Simulation summary

Within r2SCAN with a full core hole, an O atom (neighbours Ga at 1.88 Å (which has 4 O), Zn at 1.96 Å (4 O), In at 2.40 Å (6 O), In at 2.41 Å (6 O)) in low-density a-InGaZnO₄ model with ρ = 5.53 g·cm⁻³ (defect-free, quenched sample 3, 1 eV broadening, energy scale calibrated to ZnO's measured peak) (remark: such values missed their lab check; a learned potential made the glass) is found to have an O K-edge absorption threshold (taken at a cross-section of 0.25 Mb) of 531.87 eV, an O K-edge XAS centroid (528–548 eV) of 538.34 eV, a photon energy of the 1st of 2 absorption maxima at the oxygen K edge of 533.5 eV and an O K-edge absorption peak energy (2nd of 2 peaks) of 537.2 eV.